Calculated properties

When SrCaZrTe4 in P2/m is calculated with r2SCAN, the bulk modulus is 29 GPa.

We ran r2SCAN on monoclinic Ir1 O4 Sc1 in P2_1/c, #14 and found that its bulk modulus is 193 GPa.